DFT results

At the HSE06 on r2SCAN geometries level, an In atom (bonded to 4 O at 2.03 to 2.10 Å) in amorphous In-Zn oxide (In:Zn = 2:1) (defect-free, quenched sample 6) (remark: such values missed their lab check, which had only other elements; a learned potential made the glass) shows a quadrupole coupling C_Q of ¹¹⁵In of 165 MHz.